Computed values

the Bethe-Salpeter equation (on r2SCAN's bands) predicts that K3Si3B2O10Cl [C2] (gap: G0W0) has a BSE binding energy of the lowest singlet exciton of 1.131 eV, an energy offset ΔE of the lowest optically bright exciton from the lowest singlet state of 0.000 meV, an energy spacing from the lowest singlet exciton (S1) to the first nondark one of 0.000 meV, a total oscillator strength f_tot of the first bright exciton of 0.79 per nm³, a f_osc (first bright exciton, optimal polarization) of 2.4 per nm³ and an exciton singlet–triplet splitting of 252.0 meV. the Bethe-Salpeter equation (on r2SCAN's bands) gives cesium peroxide (Cs2O2) [Immm] a BSE binding energy of the lowest singlet exciton of 0.865 eV, an energy offset ΔE of the lowest optically bright exciton from the lowest singlet state of 0.000 meV, a total oscillator strength f_tot of the first bright exciton of 0.18 per nm³, a f_osc (first bright exciton, optimal polarization) of 0.5 per nm³ and an exciton singlet–triplet splitting of 704.9 meV. the Bethe-Salpeter equation (on r2SCAN's bands) gives ZrBr2Cl2 [Cmmm] a BSE binding energy of the lowest singlet exciton of 0.850 eV, an energy offset ΔE of the lowest optically bright exciton from the lowest singlet state of 280 meV, a total oscillator strength f_tot of the first bright exciton of 0.12 per nm³, a f_osc (first bright exciton, optimal polarization) of 0.4 per nm³ and an exciton singlet–triplet splitting of 32.2 meV. the Bethe-Salpeter equation (on r2SCAN's bands) predicts that Rb2InAlF6 [Fm-3m] has a BSE binding energy of the lowest singlet exciton of 1.420 eV, an energy offset ΔE of the lowest optically bright exciton from the lowest singlet state of 0.000 meV, a total oscillator strength f_tot of the first bright exciton of 10.55 per nm³, a f_osc (first bright exciton, optimal polarization) of 10.6 per nm³ and an exciton singlet–triplet splitting of 1732.1 meV. the Bethe-Salpeter equation (on r2SCAN's bands) predicts that strontium mercury chloride (SrHgCl4) [I41/a] has a BSE binding energy of the lowest singlet exciton of 0.829 eV, an energy offset ΔE of the lowest optically bright exciton from the lowest singlet state of 0.000 meV, a total oscillator strength f_tot of the first bright exciton of 1.11 per nm³, a f_osc (first bright exciton, optimal polarization) of 3.3 per nm³ and an exciton singlet–triplet splitting of 701.4 meV. the Bethe-Salpeter equation (on r2SCAN's bands) predicts that niobium dioxide bromide (NbO2Br) [Ama2] has a BSE binding energy of the lowest singlet exciton of 0.327 eV and an exciton singlet–triplet splitting of 15.1 meV. the Bethe-Salpeter equation (on r2SCAN's bands) gives lithium magnesium oxide (Li2MgO2) [P-3m1] (gap: G0W0) a BSE binding energy of the lowest singlet exciton of 0.795 eV, an energy offset ΔE of the lowest optically bright exciton from the lowest singlet state of 0.000 meV, a total oscillator strength f_tot of the first bright exciton of 2.84 per nm³, a f_osc (first bright exciton, optimal polarization) of 8.5 per nm³ and an exciton singlet–triplet splitting of 179.3 meV. the Bethe-Salpeter equation (on r2SCAN's bands) gives Hg2MoO2F4 [P1] a BSE binding energy of the lowest singlet exciton of 0.873 eV, an energy offset ΔE of the lowest optically bright exciton from the lowest singlet state of 0.000 meV, an energy spacing from the lowest singlet exciton (S1) to the first nondark one of 0.000 meV, a total oscillator strength f_tot of the first bright exciton of 0.12 per nm³, a f_osc (first bright exciton, optimal polarization) of 0.4 per nm³ and an exciton singlet–triplet splitting of 174.5 meV.